Calculated properties

PBE0-D3(BJ) run on the gas-phase reaction BMe2(OtBu) → BMe2 + OtBu (remark: not checked against measurements) finished: enthalpy of bond dissociation at 298 K = 538.6 kJ/mol, entropy of reaction, ΔS_rxn (T = 298 K, P = 1 bar) = 192 J/(mol K)
r2SCAN+rVV10//rev-vdW-DF2 run on conversion of adsorbed CH2CHCHCH2O and adsorbed oxygen into adsorbed CH2CHCCH2O and adsorbed OH on Ru(10-15) (remark: the same calculation in rev-vdW-DF2 missed its lab check) finished: Ea relative to separately adsorbed reactants = 1.95 eV
r2SCAN on r2SCAN+rVV10 geometries run on tetragonal BaTiO3 with Na replacing Ba at the 180° domain wall on (100), a and b locked to those of SrTiO3, defect with q = -1 at (0, 0, 0) (non-polar parent cell, fractional), A_wall = 65 Å² per defect, flat-wall switching path (remark: not checked against measurements; the defect partly reverses its neighbours; uncorrected for its images' field, which can attract the wall) finished: energy barrier for the domain wall to step through the defect in the easier direction = 0.341 eV, energy barrier for the domain wall to step through the defect in the harder direction = 0.390 eV, overall migration barrier of the domain wall past the defect in the easier direction = 0.391 eV, Ea for domain-wall motion past the defect (overall, hard direction) = 0.391 eV
r2SCAN meta-GGA run on amorphous phase of In-Ga-Zn-O with 1:1:4 cation stoichiometry, O atom (bonded to 1 In and 3 Zn; 2.78 Å from the defect) at an O vacancy holding two H (charge 0; as two H on metals; the missing O was bonded to 4 Zn; nearest metals Zn at 1.9 Å, Zn at 2.0 Å, Zn at 2.1 Å, Zn at 2.1 Å and Zn at 3.7 Å) (remark: not checked against measurements; a learned potential made the glass; includes a lasting rearrangement of the glass; with the core hole its sign may differ) finished: O 1s binding energy shift in the initial-state approximation, relative to the O mean in the pristine film = -0.03 eV, initial-state O 1s core-level binding energy shift relative to the same atom in the defect-free structure = -0.47 eV
scalar-relativistic ωB97M-V run on neutral Si atom interacting with a neutral Tc atom in vacuum, lowest-energy electronic solution found, vs. two non-interacting atoms (remark: not checked against measurements) finished: interaction energy ΔE_int at 0.5 Å = 1140.9 eV, interaction energy ΔE_int at 0.6 Å = 648.1 eV, interaction energy ΔE_int at 0.7 Å = 396.9 eV, interaction energy ΔE_int at 0.8 Å = 251.5 eV, interaction energy ΔE_int at 0.9 Å = 160.0 eV, interaction energy ΔE_int at 1 Å = 100.3 eV
r2SCAN meta-GGA run on OsAl (space group Pm-3m), F in an interstitial position (F_{i}), F2 partial pressure of 1 bar, provided no compound precipitates (remark: not checked against measurements) finished: log₁₀ solubility of F (F/host atomic ratio) at 100 °C = -19.4, log₁₀ solubility of F (F/host atomic ratio) at 400 °C = -12.3, log₁₀ solubility of F (F/host atomic ratio) at 800 °C = -8.9
PBEsol ΔSCF on r2SCAN geometries run on wurtzite gallium nitride, Ge–vacancy complex (Ge_{Ga}–Vac_{Ga}), charge -2, atom: N with 1 Ge at 1.79 Å and 2 Ga at 1.88 Å, 1.8 Å from the defect (remark: such values missed their lab check) finished: N 1s XPS chemical shift relative to the defect-free host = -1.39 eV
RPBE//r2SCAN+rVV10 run on rearranged bare β-Ga2O3(010) after 2-for-1 replacement of oxygen by chlorine (7.3 O replaced per nm²), reaction O(surface) + Cl2(g) → 2 Cl(surface) + 1/2 O2(g), 1.37 nm² surface cell (remark: not checked against measurements; a rebuilt layer, which a real surface needn't reach) finished: mean differential reaction energy over the range from zero to this coverage = -0.38 eV
PBEsol + Boltzmann transport with a constant mean free path run on La5Ru3Al2 (space group I2_13), geometry optimized at the r²SCAN level (remark: the same calculation in r2SCAN missed its lab check) finished: weak-field ordinary Hall coefficient at 295 K = 4.14 ×10⁻¹⁰ m³/C
r2SCAN meta-GGA run on zircon-type hafnium silicate, Ti atom occupying a Hf lattice site (Ti_{Hf}), charge state 0 finished: mean Bader charge per atom for 4 O atoms lying 2.0 Å from the defect center = -1.44 e, mean Bader charge per atom for 4 O atoms lying 2.2 Å from the defect center = -1.44 e, mean Bader charge per atom for 2 Si atoms lying 3.0 Å from the defect center = 3.18 e, mean Bader charge per atom for 4 Si atoms lying 3.6 Å from the defect center = 3.18 e, QTAIM charge of a single Hf atom 3.6 Å away from the defect centre = 2.74 e
scalar-relativistic r2SCAN run on an isolated pair of neutral Mo and I atoms, lowest electronic state found finished: energy of the highest occupied orbital at an internuclear distance of 1.4 Å = -4.17 eV, energy of the highest occupied orbital at an internuclear distance of 1.5 Å = -4.01 eV, energy of the highest occupied orbital at an internuclear distance of 1.6 Å = -4.28 eV, energy of the highest occupied orbital at an internuclear distance of 1.8 Å = -4.22 eV, energy of the highest occupied orbital at an internuclear distance of 2 Å = -4.38 eV, energy of the highest occupied orbital at an internuclear distance of 2.2 Å = -4.64 eV
r2SCAN ΔSCF on r2SCAN+rVV10 geometries run on hydroxylated α-Al2O3(0001) surface with 15.3 bridging OH groups per nm², Sn atom (in F3Sn; bonded to 3 F, and to 2 O of the surface) of reacted SnF4 (split into F3HOSn (with OH from the slab, on O) and F (on Al)), at a coverage of 0.73/nm² (remark: its lab check passed, but had no case like this; its calibration, in a metal, may not carry over; other products may be lower; less sure, as electrons probably drifted into a level that the hole pulls down) finished: Sn 3d5/2 core-electron binding energy (CEBE) from the adsorbate-free substrate's vacuum level on a scale anchored to one measured line = 492.14 eV
ωB97M-V//ωB97X-D3(BJ) run on gas-phase dissociation Mo(NtBu)Me2⁻ → MoMe2 + NtBu⁻ (remark: not checked against measurements; a ground state's spin is unsure) finished: E_diss at 0 K = 4.95 eV
r2SCAN+rVV10 run on rhombohedral antimony telluride (space group R-3m), O atom occupying a Te lattice site (O_{Te}), Wyckoff position 6c, coordinated by 3 Sb at an average distance of 3.00 Å finished: distance between O and its nearest neighbor Sb in the 0 charge state = 2.04 Å, off-center distance of the O dopant, charge state 0 = 1.11 Å
HSE06 hybrid DFT run on 4H-SiC (space group P63mc), Zn on Si's site, in its lowest form at each charge (remark: not checked against measurements) finished: lowest eigenvalue of the elastic dipole tensor in charge state -1, with the Fermi level at the VBM (positive for lattice expansion) = 2.3 eV, intermediate principal component of the defect elastic dipole in charge state -1, Fermi energy at the valence-band maximum, positive for a defect that expands the host = 8.6 eV, maximum principal elastic dipole, charge -1, EF − E_VBM = 0 (positive for expansion) = 13.0 eV
RPBE ΔSCF on r2SCAN+rVV10 geometries run on gaseous bis(tert-butylimido)bis(dimethylamido)molybdenum (Mo(NtBu)2(NMe2)2), N atom (bonded to 2 C and Mo; one of 2 alike), isolated, in vacuum (remark: its lab check passed, but lacked some of these elements) finished: N 1s core-electron binding energy (CEBE) relative to vacuum after calibration to a single measured line = 403.00 eV, ΔBE(N 1s) vs. gas-phase NH3 (reference N bonded to 3 H) = -2.52 eV
DFT-LDA run on polar orthorhombic (Pca21) HfO2 with Al on 3.12% of the cation sites and F on 1.56% of the anion sites, stress-free, one quasi-random Hf31AlO63F cell, uniform polarization reversal through the tetragonal structure (remark: not checked against measurements; the tetragonal structure is distorted) finished: ferroelectric switching barrier = 74.0 meV per formula unit, ΔE(reversed − initial), same dopant site occupancy = 7.1 meV per formula unit, half the switched polarization along c = 54.7 μC/cm²
DD-PBE0 + transition-state theory with r2SCAN prefactors run on an O vacancy in amorphous In-Ga-Zn oxide (In:Ga:Zn = 2:1:1), 171-atom sample no. 3 (remark: a learned potential made the glass; not checked against measurements) finished: activation energy for defect diffusion (charge +2, 100–400 °C) = 1.31 eV, log10 D0 (cm²/s), q = +2, 100–400 °C = -0.2
a collision-limit estimate on PBE0-D3(BJ) run on gas-phase reaction Ba(NMe2)2 → Ba(NMe2) + NMe2 (remark: not checked against measurements) finished: log10(k∞,max/s⁻¹) at 200 °C = -8.4, log10(k∞,max/s⁻¹) at 300 °C = -3.6, log10(k∞,max/s⁻¹) at 400 °C = -0.3
PBEsol on r2SCAN geometries run on RuAl (space group Pm-3m), Ga on Al's site at the antiphase boundary on (112), with a shift of 1/2[11-1], after sliding sideways from the ideal structure (remark: not checked against measurements) finished: ΔE_seg (site adjacent to the fault plane, nearest position, negative = segregation favored) = -0.120 eV
a mean-field microkinetic model on rev-vdW-DF2 (worse than guessing on published processes) run on iridium thermal ALD on the Ir(111) surface by alternating Ir(acac)(CO)2 and N2H4 pulses, doses: 10 Pa for 2 s then 100 Pa for 10 s, with 5 s purges, acac: acetylacetonate (remark: this model missed its lab check; the model has no sink for the precursor's carbon, so any that stays limits growth; self-limited growth, with solid C favoured) finished: net Ir GPC at 200 °C = 0.99 atoms/nm², net Ir GPC at 300 °C = 2.7 atoms/nm²
r2SCAN+rVV10 run on AlN(0001) surface with hydrogen adatoms, reaction CH3(g) + H* → CH4(g) (abstraction by a radical) at a surface Al atom, 0.75 ML H coverage, 1.00 nm² surface cell (remark: not checked against measurements) finished: adsorption energy before reaction (negative if bound) = -1.07 eV, E(separated products) − E(separated reactants) = -0.96 eV, reaction energy ΔE, separated reactants → adsorbed products (before desorption) = -1.55 eV, desorption energy of the gaseous product = 0.59 eV
RPBE-D3//r2SCAN+rVV10 run on CO adsorbed on amorphous HfO2 with 6.7 F per nm², coverage 0.84 per nm², intact (remark: not checked against measurements; one small patch, and a learned potential made the glass; the surface is metastable, as it has a lower form) finished: binding energy to the surface (negative if bound) = -0.47 eV
r2SCAN+rVV10 run on SiMe2(NMe2)2 adsorbed on bare Mo(110), non-dissociative adsorption, θ = 0.89 nm⁻² (remark: this method missed its lab check; at best metastable, as a reacted form is lower in r2SCAN+rVV10) finished: binding energy to the surface (negative if bound) = -1.81 eV
LAK on r2SCAN geometries run on low-density amorphous InGaZnO4 (5.53 g/cm³), In atom (neighbours O at 2.09, 2.15, 2.21 and 2.32 Å; nearest metal Ga at 3.00 Å; 2.01 Å from the defect) with the most spin in its sphere at an O vacancy (charge +1; the missing O was bonded to 2 In and 1 Ga; nearest metals In at 2.0 Å, In at 2.2 Å, Ga at 2.8 Å, Zn at 3.8 Å and Zn at 4.0 Å) (remark: not checked against measurements; a learned potential made the glass; the isotropic part lacks core polarization; this form is never the stable one in HSE06) finished: A_iso(¹¹⁵In) = 3490 MHz, principal ¹¹⁵In hyperfine coupling constant of least magnitude = 3403 MHz, principal hyperfine parameter Aii of ¹¹⁵In (second largest in magnitude) = 3409 MHz, principal ¹¹⁵In hyperfine coupling constant of greatest magnitude = 3657 MHz
r2SCAN+rVV10//rev-vdW-DF2 run on CH2C(O)CHC(CH)O* on I-precovered Rh(111), 3.0 I nm⁻², surface cell area 1.01 nm² (remark: the same calculation in rev-vdW-DF2 missed its lab check on clean surfaces; the slab's lower magnetic state isn't used) finished: energy of formation from CH4(g), H2O(g) and H2(g) = 6.16 eV, adsorption energy relative to that on the clean surface (positive = destabilized) = 0.13 eV
ωB97M-V/C-PCM//B3LYP-D4 run on aqueous oxidation of the Si-Si bond of SiH(OH)-SiH2 in the ring SiH(OH)(SiH2)4 (a cluster model of amorphous silicon) by H2O2, 1 M etchant, +3 explicit H2O, multi-step oxidation (remark: this method missed its lab check) finished: ΔG(separated reactants → reactant complex) at 25 °C = 26.5 kJ/mol, relative Gibbs free energy of TS1 (Si-O bond forming and 3 H transfers, 25 °C, separated reactants set to zero) = 81.1 kJ/mol, ΔGIM relative to the sum of the isolated reactants (adduct intermediate, T = 25 °C) = 65.4 kJ/mol, ΔG(TS2) vs. separated reactants (Si–O formation, Si–Si and O–O scission, H transfer, 25 °C) = 85.0 kJ/mol, ΔGPC relative to isolated reactants (T = 25 °C) = -511.7 kJ/mol
r2SCAN+rVV10 run on 0°-aligned BN bilayer undergoing interlayer slip from Ab-Bc to Ab-Ca stacking, stacking listed bottom to top, anions in uppercase (remark: not checked against measurements) finished: shear domain wall energy (Frenkel-Kontorova model) = 0.753 eV/nm, tensile domain-wall energy per unit length in the FK model = 1.199 eV/nm, tensile soliton width (Frenkel-Kontorova model) = 10.88 nm
ωB97M-V//ωB97X-D3(BJ) run on gaseous Sn(O)Me, name: methyloxotin (remark: spin-contaminated) finished: ΔE for cation relaxation from the neutral equilibrium structure to a rearranged structure = -3.75 eV
r2SCAN+rVV10 run on α-cristobalite SiO2(101) with 4.9 single silanols per nm², reaction O-H* + Ru(EtCp)2 → O-Ru(EtCp)* + EtCpH (Ru(EtCp)2 = bis(ethylcyclopentadienyl)ruthenium) at a full inhibitor layer of (dimethylamino)trimethylsilane (bound by SiMe3(NMe2) + H* → SiC3H9* + C2H7N; 2.5 per nm²), 1.63 nm² cell finished: atoms-in-molecules (AIM) charge of the reacting O atom at the transition state = -1.55 e, atoms-in-molecules (AIM) charge of the reacting H atom at the transition state = 0.24 e, atoms-in-molecules (AIM) charge of the reacting Ru atom at the transition state = 0.81 e, atoms-in-molecules (AIM) charge of the reacting C atom at the transition state = -0.11 e
r2SCAN on r2SCAN+rVV10 geometries run on gaseous phosphorus pentafluoride (PF5), F atom (bonded to P; F-P 1.54 Å; one of 3 alike), isolated molecule finished: atoms-in-molecules (AIM) charge on F in the ground state = -0.78 e, Bader charge on F in the core-hole state, including the charge of the hole = 0.02 e
optB88-vdW//rev-vdW-DF2 run on surface reaction Ti(NH3)Cl4(ads) → Ti(HCl)(NH2)Cl3(ads) on TiN(100) with N/Ti termination (remark: the same calculation in rev-vdW-DF2 missed its lab check) finished: forward activation barrier from the adsorbed reactant = 1.54 eV